Computed values

Rb3PrSm2Te6 (No. 12) by r2SCAN+rVV10 shifted to the HSE06 gap → refractive index n for 589 nm light polarised normal to (001) 2.60, b-axis refractive index at 589 nm 2.91, refractive index along the a axis at 589 nm 2.91
PuAmO3 (Pnma) by r2SCAN+U → shortest Pu–O bond length 2.26 Å, shortest Am–O bond length 2.38 Å
MgZr4Zn5 (No. 123) by r2SCAN → zz component of the Mg electric-field-gradient tensor in its principal axis system -0.98 ×10²¹ V/m², (Vxx − Vyy)/Vzz at the Mg site 0.00, Mg NQCC (absolute value) 4.72 MHz, highest Mg NQR frequency 1.42 MHz
TlHIF7 (No. 2) by r2SCAN → I 5p orbital occupancy per atom 1.8, occupied I 5p band centre relative to the VBM -6.42 eV, F 2p orbital occupancy per atom 5.5, occupied F 2p band centre relative to the VBM -3.17 eV
Na2SnGeCl6 (R3) by HSE06 → calculated lowest direct bandgap 4.44 eV, bandgap calculated with spin–orbit coupling (SOC) 4.29 eV, calculated direct band gap with SOC 4.29 eV
Rb3Mn2GeCl9 (No. 164) by r2SCAN+U+rVV10 → net magnetic moment μ 0.0 Bohr magnetons per atom
La4Ti5Te3O24 (No. 1) by r2SCAN → mean atoms-in-molecules (AIM) charge on La 2.30 e, mean atoms-in-molecules (AIM) charge on Ti 2.31 e, mean atoms-in-molecules (AIM) charge on Te 3.09 e, mean atoms-in-molecules (AIM) charge on O -1.25 e
CdNiCl4 (No. 12) by r2SCAN+U+rVV10 shifted to the HSE06 gap → refractive index at 589 nm nearly normal to the bc plane 1.87, b-axis refractive index at 589 nm 1.93, n (λ = 589 nm, E at 3° to c) 1.93
SrCaGe3 (No. 63) by r2SCAN → Ge–Ge nearest-neighbor distance 2.49 Å, shortest Ca–Ge bond length 3.09 Å, shortest Sr–Ge bond length 3.35 Å
C8H6N3NaO2 (C2/c) by r2SCAN+rVV10 shifted to the HSE06 gap → photon energy at which the direct absorption coefficient reaches 1 μm⁻¹ 4.24 eV, calculated excess of the optical onset over the energy gap 0.18 eV, photon energy at which the direct absorption coefficient reaches 10 μm⁻¹ 4.28 eV, absorption coefficient at 589 nm from direct transitions 0.00 per μm, limiting efficiency of a 0.5-micrometre-thick solar cell based on the direct absorption spectrum 0.0 %
ZrPdCu4 (No. 216) by r2SCAN → Zr-4d N(EF) per eV per Zr atom 0.46, Pd-4d N(EF) per eV per Pd atom 0.088, Cu-3d N(EF) per eV per Cu atom 0.11
K2CoBr5 (No. 107) by r2SCAN+U+rVV10 → E above hull 96 meV atom⁻¹, volumetric mass density 3.52 g cm⁻³